Simulation summary

Within OFR2, Ti2Cu3Ag3 [Pmm2] (+2.4% biaxial strain in the (001) plane) is found to have a calculated energy band gap of 0.00 eV. Lu3O4I [P4/mmm] was studied in DFT-PBEsol, where its electron band mass equals 0.82 m_e. Within DFT-r2SCAN, ZnAu5P [P4/mmm] is found to have an enthalpy of formation of 0.05 eV/atom. tetragonal Hg2GeS4 [#121] was studied in SCAN0, where its threshold energy for strong absorption (10 per micrometer) equals 3.612 eV, its reflectance R at λ = 589 nm equals 18.73 %, its n(589 nm) equals 2.526, its imaginary part of the refractive index at 589 nm equals 0.000, its n(193 nm) equals 2.067 and its imaginary part of the refractive index at 193 nm equals 1.205. Within DFT-r2SCAN, orthorhombic LiMgLa2Ru2Si4 [#21] (+1.5% biaxial strain parallel to (001)) is found to have a lattice constant a of 6.037 Å, a cell length b of 10.58 Å, a c-axis length of 5.877 Å, a mass per unit volume of 5.518 g/cc, an avg. NN distance r_NN of 2.609 Å and a shortest bond length from Mg to its first coordination sphere of 2.552 Å. Within r2SCAN+rVV10, tetragonal Co3Ir2Si5 [#123] is found to have a DOS within ~0.2 eV of E_F of 0.309 states/eV per atom, a spin polarization around the Fermi energy of -12.27 % and a largest local magnetic moment (spin contribution) of 0.907 μB. Within AM05, trigonal BaCrV2O8 [#164] (at the lattice parameters of BaMoV2O8) is found to have a calculated energy band gap of 0.00 eV. rhombohedral MnSn3O8 [#166] was studied in rev-vdW-DF2, where its largest local magnetic moment (spin contribution) equals 2.827 μB and its median optical transition energy equals 5.168 eV.